oxygen interstitial solute in the (114)[1-10] symmetric tilt grain boundary of MoSi2 with the C11b structure, most stable solute configuration, Γ = 1/0.81 atoms/nm²
functional: r2SCAN
nearest Si neighbor distance of the O solute: 1.66 Å
q_Bader of the O solute: -1.81 e
Voronoi volume of the O solute: 10.5 Å³

interstitial O at the Si-terminated CoSi2(111) ∥ Ta-terminated WC-prototype TaN(0001) coincidence interface, ground-state solute site, one solute per 0.86 nm² of interface, lattice-matched at 7:12 surface cells with a 10.9° twist, TaN strained by -2.2% and -2.2%
functional: r2SCAN
remark: an idealized interface, with no sites tried inside the TaN
nearest Si neighbor distance of the O solute: 1.80 Å
nearest Ta neighbor distance of the O solute: 2.01 Å
q_Bader of the O solute: -1.46 e
Voronoi volume of the O solute: 10.5 Å³

O at the coincidence heterointerface of Cu(111) on Si-terminated 3C-SiC(111), ground-state solute site, one solute per 0.72 nm² of interface, lattice-matched at 13:9 surface cells with a 13.9° twist, SiC strained by -1.4% and -1.4%
functional: r2SCAN
remark: an idealized interface, with no sites tried inside the SiC
nearest Si neighbor distance of the O solute: 1.64 Å
nearest Cu neighbor distance of the O solute: 1.92 Å
q_Bader of the O solute: -1.44 e
atomic magnetic moment of the O solute, Hirshfeld partitioning: 0.00 μB
Voronoi volume of the O solute: 9.4 Å³